DFT results

| formula | space group | case | method | result |
|---|---|---|---|---|
| monoclinic C8H18N2Te4 | C2/m, #12 | -0.75% isotropic strain within the (100) plane | r2SCAN+D3(BJ) | lattice constant a 16.17 Å; cell parameter along the b axis 7.423 Å; lattice parameter c 7.360 Å; mass per unit volume 2.459 g/cc; mean nearest-neighbour (NN) spacing 1.229 Å; shortest H–neighbor distance in the first coordination shell 1.056 Å |
| InAl3SbAs3 | Pmm2 | - | BEEF-vdW | B0 56 GPa |
| tetragonal MgCdZn2S4 (magnesium cadmium zinc sulfide) | I-42m, #121 | +2.25% equibiaxial strain in (001), other strain components zero | r2SCAN | effective mass of electrons 0.21 m0 |
| monoclinic Al3BNP3 | Cm, #8 | - | PET-MAD-S 1.6 (machine-learned potential) | lowest zone-centre optic mode frequency (negative when imaginary) 128.2 1/cm |